Cr2P5O16 [P2/c], (010) surface plane, top layer 2 P, then 4 O, from the bulk band edges by r2SCAN meta-GGA → valence band maximum below the vacuum level 7.6 eV
tetragonal silver gallium disulfide, (101) surface plane, top layer S, then Ga, from the bulk band edges by HSE06 hybrid DFT → valence band maximum below the vacuum level 6.6 eV
Ca2ScWO6 [P21/c], (001) surface plane, top layer Ca2O2, then 2 O, from the bulk band edges by HSE06 hybrid DFT → valence band maximum below the vacuum level 2.2 eV
KNbF6 (potassium hexafluoroniobate(V)) [P42/mcm], (102) surface plane, top layer F, then F and F, from the bulk band edges by r2SCAN meta-GGA → valence band maximum below the vacuum level 10.0 eV